DFT results

PBE predicts that the (010) face of Cd5Se2Te3 in Cm (4.6 Å thick film) has a surface energy of 0.2 J/m2.
PBE gives the (010) face of Cu3AlIn2O6 in C2/m (14.2 Å thick film) (remark: doubtful: it includes the strain energy of another functional's geometry) a surface energy of 1.0 J/m2.